Compound	Space group	Functional	Result
V2IrSi	Immm	r2SCAN meta-GGA	average net Bader charge per V atom 0.79 e; average net Bader charge per Ir atom -1.77 e; average net Bader charge per Si atom 0.19 e
C8H9N3O	P-1	r²SCAN+rVV10	minimum carbon–hydrogen bond distance d_min 1.08 Å; minimum carbon–nitrogen bond distance d_min 1.16 Å; minimum carbon–oxygen bond distance d_min 1.23 Å; minimum C–C interatomic distance 1.35 Å
Ra2MgUO6	Fm-3m	r²SCAN+SOC	SOC-induced valence-band spin splitting 0.00 meV; linear spin-splitting coefficient for holes 0.00 eV Å; spin-splitting energy ΔE (CB) 0.00 meV; conduction-band spin-splitting constant α 0.00 eV Å
Rb2EuMgBi2	P-4m2	r²SCAN+rVV10	cell volume per atom 39.8 Å^3/atom
Pd5In2Sb	I4/mmm	r2SCAN meta-GGA	bulk resistivity times mean free path along the axis where the product is largest 15.3 ×10⁻¹⁶ Ω m²
La8PtZn2	C2/m	r2SCAN meta-GGA	plasma energy ħω_p 2.21 eV; vF,rms 2.45 ×10⁵ m/s; interconnect figure of merit ρλ 26.7 ×10⁻¹⁶ Ω m²; lowest plasma frequency ωp 1.97 eV; maximum plasma frequency 2.52 eV; resistivity–mean free path product along the best axis 20.5 ×10⁻¹⁶ Ω m²
V4Rh5Cu	P4/mmm	r2SCAN meta-GGA	cell volume per atom 13.4 Å^3/atom
Fe3Pd3Pt2	Cmmm	r2SCAN meta-GGA	incompressibility 199 GPa
ScCoGe3	Cmmm	r2SCAN meta-GGA	CIELAB lightness L* 76; a* value -3; b* 2; C*ab 4
ThTc2Si2	I4/mmm	r2SCAN meta-GGA	absorptive part ε2 of the interband dielectric function averaged from 800 to 2500 nm 28
Pr3Os	Pnma	r2SCAN meta-GGA	bulk resistivity times mean free path along the axis where the product is largest 37.6 ×10⁻¹⁶ Ω m²
K2Pt(PO4)2	P-3	r2SCAN meta-GGA	computed band-gap energy 2.75 eV
LaCu2Zn4	I4/mmm	r2SCAN meta-GGA	CIELAB lightness L* 82; a* value 0.00; b* -5; C*ab 5
W4Pt5Cu	P4/mmm	r2SCAN meta-GGA	bulk resistivity times mean free path along the axis where the product is largest 23.1 ×10⁻¹⁶ Ω m²
K2TlInCl4	P2/m	r²SCAN+rVV10	centre of gravity of the occupied In 5s states with respect to the top of the valence band -1.90 eV; n(In 5p) per atom summed over filled states 0.8; n(Cl 3p) per atom summed over filled states 5.6; centre of gravity of the occupied Cl 3p states with respect to the top of the valence band -2.21 eV
CrV6Sb3O24	R3	r²SCAN+U	minimum vanadium–oxygen bond distance d_min 1.64 Å; minimum chromium–oxygen bond distance d_min 1.95 Å; minimum antimony–oxygen bond distance d_min 1.95 Å
TiTaMnRu	F-43m	r2SCAN meta-GGA	ε2 at 0.5 eV excluding the intraband (Drude) term 24; ε2 at 0.75 eV excluding the intraband (Drude) term 10; ε2 at 1 eV excluding the intraband (Drude) term 13; ε2 at 1.25 eV excluding the intraband (Drude) term 17; ε2 at 1.5 eV excluding the intraband (Drude) term 25; ε2 at 2 eV excluding the intraband (Drude) term 39
LiTlPbI4	P2_1/m	r²SCAN+rVV10	n(I 5p) per atom summed over filled states 5.4; centre of gravity of the occupied I 5p states with respect to the top of the valence band -1.31 eV
Sr2CeTaO6	P2_1/c	r²SCAN+U	Ta NQCC (absolute value) 374 MHz; highest Ta NQR frequency 75.7 MHz
Ca2Si	Fm-3m	r2SCAN meta-GGA	E(VB) − E(VB−1) 0.00 eV
Mn5(SO3)2(SO4)(OH)4·2H2O	P2_1/m	r²SCAN+U	m*_DOS (electrons) 0.53 m0; Nc at 300 K 9.6e+18 cm^-3; energy separation to the next conduction band of the same spin 0.56 eV; energy of the opposite-spin conduction band minimum above the CBM 0.12 eV; hole mass 25 m0; valence band DOS mass 10 m0
Dy2Te5O13	P-1	r²SCAN+rVV10	valence band DOS mass 3.6 m0; effective density of states at the valence band edge at 300 K 1.7e+20 cm^-3; E(VB) − E(VB−1) 0.09 eV
ordered Ba0.75Ca0.25	Immm	r2SCAN meta-GGA	plasma energy ħω_p 0.75 eV; vF,rms 1.75 ×10⁵ m/s; interconnect figure of merit ρλ 168 ×10⁻¹⁶ Ω m²; lowest plasma frequency ωp 0.66 eV; maximum plasma frequency 0.84 eV; resistivity–mean free path product along the best axis 144 ×10⁻¹⁶ Ω m²
Ba2V5O8(PO4)4	Cm	r²SCAN+U	spin splitting between the valence band edges 1.68 eV; energy separation between the spin-up and spin-down conduction band minima 0.07 eV
BaAu6Al	R-3m	r2SCAN meta-GGA	stiffness coefficient c11 138 GPa; stiffness coefficient c12 77.2 GPa; stiffness coefficient c13 61.8 GPa; stiffness coefficient c33 115 GPa; stiffness coefficient c44 7.4 GPa; stiffness coefficient c14 -0.9 GPa
Rb2NaTiCl6	C2/m	r²SCAN+U+rVV10	computed minimum direct energy gap 1.86 eV
Ca5LaPd6	Cmmm	r2SCAN meta-GGA	incompressibility 61 GPa
ZrRh4Zn3	P4/mmm	r2SCAN meta-GGA	plasma energy ħω_p 4.43 eV; vF,rms 5.65 ×10⁵ m/s; interconnect figure of merit ρλ 14.7 ×10⁻¹⁶ Ω m²; lowest plasma frequency ωp 4.28 eV; maximum plasma frequency 4.50 eV; resistivity–mean free path product along the best axis 14.2 ×10⁻¹⁶ Ω m²
FrCuCrTe3	P2_1/m	r²SCAN+rVV10	cell volume per atom 31.4 Å^3/atom
SrCu6Al6	Immm	r2SCAN meta-GGA	free-carrier plasma energy without interband screening 5.06 eV; lowest bare plasma energy over all polarisations 4.57 eV; lowest-energy plasmon 14.41 eV; quasi-static Q_LSPR (−ε1/ε2) at 633 nm 0.18; fraction of incident sunlight absorbed by an opaque specimen 34 %; visible light transmittance of a 10 nm film 21 %
Na4Y3ScS8	R-3m	r2SCAN meta-GGA	average volume of sodium atoms by Bader partitioning 9.3 Å^3; average volume of yttrium atoms by Bader partitioning 14.2 Å^3; average volume of scandium atoms by Bader partitioning 10.5 Å^3; average volume of sulfur atoms by Bader partitioning 32.8 Å^3
Pt2Cu3Zn3	Pmmm	r2SCAN meta-GGA	total DOS at the Fermi energy calculated with SOC 0.29 per eV per atom; cohesive energy with SOC 3.64 eV atom⁻¹